Crystal  Functional  Remark  Standard deviation over sites of the transition level (+1/-1) [eV]  Standard deviation over sites of the transition level (+1/-1, after any downhill hop at each charge) [eV]
hydrogen–vacancy complex (one H in V_O) in low-density amorphous InGaZnO4 with ρ = 5.24 g/cm³  HSE06 (relaxed in HSE06)  a learned potential made the glass; not checked against measurements; the RPA puts such levels lower in energy; some of its traps are shallow in r2SCAN, and may ionise in a larger cell  0.24  0.24